Compound, Symmetry, System, Method, Remark, E_f [eV]
MgPdSi2Sr, I-4m2, "neutral Pd-on-Mg antisite defect, relative to the pure elements, supercell of 25 atoms", HSE06 hybrid DFT, doubtful: it includes the strain energy of another functional's geometry, -0.87
ZrSeTe, -, "neutral Te-on-Se antisite in a sheet, 48-atom cell, from the pure elements", HSE06 hybrid DFT, doubtful: it includes the strain energy of another functional's geometry, 0.74